Calculated properties

AlInSb2 (P-4m2, tetragonal), +1% isotropic strain within the (110) plane by B3LYP -> theoretical electronic band gap 1.49 eV
Sn3GeSi2N8 (Pm, monoclinic), -0.8% isotropic strain within the (010) plane by PBE0@PBE -> theoretical electronic band gap 3.23 eV
ZrWGe2 (P4/mmm, tetragonal), at 5 GPa by PBE -> theoretical electronic band gap 0.00 eV
PbSi2 (Cm, monoclinic), in the unit cell of SnSi2 by PBE -> theoretical electronic band gap 0.00 eV
Ge3N4 (I-43d, cubic), -1.5% isotropic strain within the (111) plane by PW91 -> theoretical electronic band gap 2.08 eV
rutile FeF2, applied [110]–[001] shear of +2.25% by HSE06 (remark: doubtful: the step to a band edge, which was taken from another method's bands, may not hold here) -> theoretical electronic band gap 3.57 eV
2H-GaCuO2 (P63/mmc, hexagonal) by HSEsol -> theoretical electronic band gap 2.43 eV; vs measured: GaCuO2 (phase not stated): optical gap = 3.6 eV (direct absorption edge, at F and L points)
BiSb3Se4Te2 (Pm, monoclinic) by PBE+D3 -> theoretical electronic band gap 0.35 eV
Hf2ZrPb3O9 (P-3m1, trigonal) by PBE0 -> theoretical electronic band gap 4.37 eV
BiSb3S6, sheet, +0.8% biaxial strain in its plane by HSE06 -> theoretical electronic band gap 1.15 eV
TiZrPb2O6 (I4/m, tetragonal) by LDA+U -> theoretical electronic band gap 2.23 eV
La2RuTiO6 (Fm-3m), at 15 GPa by PBE0 -> theoretical electronic band gap 1.68 eV